Calculated properties

According to r2SCAN meta-GGA, Cᵢ–Fᵢ in 4H-SiC (space group No. 186) (4H host, defect charge -3) has a Si Bader charge (one atom, 2.7 Å from the defect center) of 2.77 e, a Si Bader charge (one atom, 2.8 Å from the defect center) of 2.76 e, a Si Bader charge (one atom, 2.9 Å from the defect center) of 2.75 e, a C Bader charge (one atom, 2.9 Å from the defect center) of -2.70 e, a C Bader charge (mean of 2 atoms, 3.0 Å from defect centre) of -2.71 e and a Si Bader charge (one atom, 3.0 Å from the defect center) of 2.70 e.